Calculated properties

| Compound | Symmetry | Case | Theory | Result |
|---|---|---|---|---|
| monoclinic ordered Sn0.5Ge0.5Se | P2_1/m | recoil-free γ-ray resonance absorption by tin-119 | r2SCAN+rVV10 | field gradient's asymmetry (Sn) 0.56 |
| tetragonal Nd2Sb | I4/mmm | - | r2SCAN+rVV10 | field gradient's asymmetry (Sb) 0.00 |